Calculated properties

Task: estimate the PET-MAD-S 1.6 (machine-learned potential) result for MgRh4Se8 (space group F-43m, #216).
Answer: softest optical mode frequency at q = 0 (negative if unstable) 70.22 cm⁻¹

Task: estimate the HSE06 hybrid DFT result for a neutral interstitial B atom (B_i) in La8SnSb3Te4 (space group R-3m, #166) (calculated in a cell of 32 atoms).
Answer: DOS near EF (about ±0.4 eV) 0.309 states/eV per atom

Q: What does r²SCAN+D3(BJ)-ATM give for Br on the Se site (Br_Se) (site 4 of 5) in ordered Hf0.5Zr0.5S0.75Se1.25 (space group P1, #1) (on 1 of 10 sublattice sites) (remark: doubtful: it includes the strain energy of another functional's geometry)?
A: The substitution energy is -0.2 eV.

Task: estimate the GGA-PBEsol result for a neutral In vacancy (V_In) (site 4 of 6) in In3NP2 (space group Cm, #8) (calculated in a cell of 36 atoms).
Answer: theoretical electronic gap between occupied and empty levels 0.000 eV